According to r²SCAN, amorphous Fe51Co25P19Ta5 (remark: a learned potential made the glass) has a density (d) of 8.171 g/cc, an average CN of 12.265, an average bond length of 2.556 angstrom and an energy of formation ΔE_f of -0.127 eV/atom.